According to r²SCAN50, a lutetium dopant on a tantalum site in wolframite-type GaTaO4 (P2/c, No. 13) (1 in 8) has a computed gap between filled and empty levels of 6.139 eV, a net spin moment of the cell of 2 μB and a largest spin moment on one atom of 0.828 μB.

At the r2SCAN level, a lead dopant on a magnesium site (next to 12 Mg) in Mg7Au (Fm-3m, No. 225) (1 in 56) shows a lattice constant a of 8.722 Å, a mean distance from the doped site to its 12 nearest neighbours of 3.105 Å and a change in volume per atom of 0.193 %.